First-principles data

When interstitial Ag in B4C [Cm] is calculated with DFT-r2SCAN, the distance between Ag and its nearest neighbor B in the -1 charge state is 2.01 angstrom.